Computed values

SevenNet-0 (machine-learned potential) run on Al₂MoCrV₂Nb₂ [No. 31], 2:2 superlattice finished: bulk modulus K = 191 GPa